1. NaCl-type PaAs: r2SCAN net magnetization 0.00 μ_B/atom
2. LaYS3 (P21/m): r2SCAN net magnetization 0.00 μ_B/atom
3. PtTe (R-3m): vdW-DF-cx net magnetization 0.00 μ_B/atom
4. BeGa2GeN4 (I-42m): r2SCAN net magnetization 0.00 μ_B/atom